First-principles data

compound  space group  case  method  remark  result  observed
ordered ZnGeAs0.5P1.5(201) slab  C2  -  r2SCAN meta-GGA  -  surface energy per unit area 0.9 J/m²  -
Na2SiP2(211) slab  Ibam  -  r2SCAN meta-GGA  -  surface energy per unit area 0.4 J/m²  -
PdLa3Sb2  Pnma  -  r2SCAN meta-GGA  -  formation energy from the elements -1.2 eV/atom  -
HfTe2  Fd-3m  -  r2SCAN meta-GGA  -  formation energy from the elements -1.0 eV/atom  -
Ta2HfSi6(130) slab  C222  -  r2SCAN meta-GGA  -  surface energy per unit area 2.2 J/m²  -
BaPd2BiSb  P21/m  neutral Ba vacancy  r2SCAN+rVV10  -  ΔM_tot per vacancy 0.00 μ_B  -
MoSn4Cd3Cu8Te8Se8  Cm  -  r2SCAN+rVV10  the magnetic order is undecided  net magnetic moment μ 0.0 μB per atom  -
Sr6CaZr(BO3)6  R-3  -  HSE06 hybrid DFT  -  calculated bandgap energy 6.1 eV  -
GaAg  Pmmn  -  r2SCAN+rVV10  -  net magnetic moment μ 0.0 μB per atom  -
β-Mg3As2  -  -  r2SCAN meta-GGA  -  calculated bandgap energy 1.4 eV  Mg3As2 (cubic, Ia-3): band gap = 2.6 eV
Ba2Mg16In  R3m  interstitial H  r2SCAN meta-GGA  -  binding energy of a single interstitial H atom 0.27 eV; excess volume of the cell with one added H atom over the pristine cell -0.3 Å^3; change in the cell's net magnetic moment due to a single hydrogen interstitial 0.00 μ_B  -
PbAs2O4  P21/c  -  HSE06 hybrid DFT  -  calculated bandgap energy 4.0 eV  -
Cr2VC2  Cmcm  -  DFT (PBEsol)  -  rigidity modulus 119 GPa; Young's modulus of elasticity 318 GPa  -
Rh7GaAg8S16  C2/m  -  r2SCANh  -  average volume per atom 19 Å3/atom  -
Cd11Hg12BaO24  C2/m  -  r2SCAN meta-GGA  -  net magnetic moment μ 0.0 μB per atom  -
Er2Mo2C3  C2/m  (31-1) surface  RPA, on RPBE's structures  -  CO adsorption energy E_ads calculated within the random-phase approximation (RPA) -1.58 eV  -
Pd4Se(103) slab  P-421c  -  r2SCAN+rVV10  -  surface energy per unit area 1.5 J/m²  -
MgBi2Te4  R-3m  -  r2SCAN+rVV10  -  formation energy of the most stable exchange antisite pair 0.23 eV  -
Ba2SiSe4  P21/m  -  G0W0@r2SCAN (with r2SCAN's spin-orbit coupling added)  -  calculated G0W0+SOC direct band gap 3.91 eV; calculated difference between the direct and fundamental band gaps (G0W0+SOC) 0.00 eV  -
ReBi8As7S24  P1  -  r2SCAN+rVV10  -  calculated bandgap energy 0.5 eV  -
Mo4VSi3(321) slab  I4/mcm  -  r2SCAN meta-GGA  -  surface energy per unit area 2.6 J/m²  -
A15 Nb3Sb  -  -  r2SCAN meta-GGA  -  B_0 181 GPa  -
GaRh2Sr2  C2/c  -  r2SCAN meta-GGA  -  rigidity modulus 27 GPa; Young's modulus of elasticity 73 GPa  -
Co2UGe2  I4/mmm  -  r2SCAN meta-GGA  -  rigidity modulus 70 GPa; Young's modulus of elasticity 180 GPa  -
Y6Bi17PtO36  P1  -  r2SCAN meta-GGA  the magnetic order is undecided  largest atomic magnetic moment 0.34 μ_B; magnetic polarization J 0.01 T; FM stabilisation energy against the most favourable competing order 0.0 meV per magnetic atom  -
Zr3SnO8  P-1  -  DD-RSH-CAM with spin-orbit coupling  -  calculated DD-RSH-CAM direct–fundamental gap difference E_g,dir − E_g 0.03 eV  -
NbK2F6(0001) slab  P-3m1  -  r2SCAN+rVV10  -  ionization potential (semilocal DFT) 3.25 eV; electron affinity at the semilocal level 2.33 eV  -
Cr  Pm-3n  (211) surface, no spin  r2SCAN meta-GGA  -  surface energy per unit area 3.8 J/m²  Cr (Im-3m): mean surface energy = 2.3 J/m² (at the melting point)
ZnCaF4  I41/a  -  an estimate of Ce³⁺'s light (r2SCAN+U ΔSCF and a learned potential's force constants)  -  estimated Stokes shift of the Ce³⁺ emission 0.17 eV; estimated PL linewidth of each Ce(III) doublet component at T = 300 K 165 meV  -
CoB  Pnma  (210) surface, no spin  r2SCAN meta-GGA  -  surface energy per unit area 2.4 J/m²  -
Ca3Au4Ga4  Immm  (001) surface  r2SCAN meta-GGA  -  surface energy per unit area 0.9 J/m²  -
LaAsS  Pnma  -  r2SCAN+rVV10  -  average volume per atom 24 Å3/atom  -